{"compound": "CaCoSi2", "space_group": "P21/m", "system": "(100) surface", "method": "RPBE", "DFT-RPBE adsorption energy E_ads of N [eV]": -0.25}
{"compound": "Ag5Al25Se2S38", "space_group": "C2", "method": "hybrid DFT (HSE06)", "magnetic moment [Bohr magnetons per atom]": 0.00}
{"compound": "Mg4ZnSe5", "space_group": "R3m", "method": "r²SCAN+rVV10", "crystallographic density Dx [g/cm^3]": 3.66, "formation energy ΔEcp relative to the most competing phases [meV/atom]": 30, "crystal binding energy relative to isolated atoms [eV/atom]": 3.56}
{"compound": "Y5Zr2N6F2", "space_group": "R-3m", "method": "DFT (r2SCAN)", "bulk modulus B0 [GPa]": 117}
{"compound": "Mg2Ti3Ta4N9", "space_group": "R-3m", "method": "DFT (r2SCAN)", "magnetic moment [Bohr magnetons per atom]": 0.03}
{"compound": "La32RuBi15Sb16", "space_group": "Pm-3m", "method": "r²SCAN+rVV10", "bulk modulus B0 [GPa]": 56}
{"compound": "Zn4Ga7O4N7HF", "space_group": "Pmn2_1", "method": "HSE06+D3", "theoretical direct band gap [eV]": 2.46, "theoretical band gap with SOC [eV]": 2.46, "crystallographic density Dx [g/cm^3]": 5.79, "formation energy ΔEcp relative to the most competing phases [meV/atom]": 21}
{"compound": "Na2Li8O5", "space_group": "C2/m", "method": "evGW0", "theoretical electronic band gap [eV]": 7.06}